First-principles data

monoclinic CuRbS3Zr in P21/m | r2SCAN+rVV10 | weight loss as sulfur in the first decomposition step: 7.1 %
triclinic LiS8Sc5 in P-1 | r²SCAN | weight loss as sulfur in the first decomposition step: 4.6 %
rhombohedral AlGeS in R-3m | r²SCAN | weight loss as sulfur in the first decomposition step: 24.3 %
monoclinic In5S8Tl in C2/m | r²SCAN | weight loss as sulfur in the first decomposition step: 3.1 %
monoclinic LiLu5S8 in C2/m | r²SCAN | weight loss as sulfur in the first decomposition step: 5.6 %
orthorhombic Ca2S5Y2 in Amm2 | r2SCAN+rVV10 | weight loss as sulfur in the first decomposition step: 3.4 %
hexagonal S6SnTa2W in P6322 | r2SCAN+rVV10 | weight loss as sulfur in the first decomposition step: 1.9 %
monoclinic InNaS2 in Cm | r2SCAN+rVV10 | weight loss as sulfur in the first decomposition step: 19.1 %
CaAl3GeS5 in P-3m1 | r²SCAN | weight loss as sulfur in the first decomposition step: 36.2 %
Ra2PbSn2S5 in P-1 | r2SCAN+rVV10 | weight loss as sulfur in the first decomposition step: 6.1 %
hexagonal In2S5Zn2 in P63mc | r2SCAN+rVV10 | weight loss as sulfur in the first decomposition step: 6.2 %
trigonal AsLa2RbS2 in P-3m1 | r2SCAN+rVV10 | weight loss as sulfur in the first decomposition step: 1.9 %
orthorhombic Cs2CuPaS4 in Fddd | r2SCAN+rVV10 | weight loss as sulfur in the first decomposition step: 1.9 %
rhombohedral In2MgNa2S5 in R3m | r2SCAN+rVV10 | weight loss as sulfur in the first decomposition step: 16.7 %
monoclinic AcPS4Th2 in P21/c | r2SCAN+rVV10 | weight loss as sulfur in the first decomposition step: 1.9 %
orthorhombic K2S3Ti in Amm2 | r²SCAN | weight loss as sulfur in the first decomposition step: 14.4 %
rhombohedral Ac3AsRb2S4 in R-3m | r2SCAN+rVV10 | weight loss as sulfur in the first decomposition step: 1.5 %
perovskite strontium hafnium sulfide in Pnma | r²SCAN | weight loss as sulfur in the first decomposition step: 8.8 %
KZrS2 in P-3m1 | r²SCAN | weight loss as sulfur in the first decomposition step: 8.2 %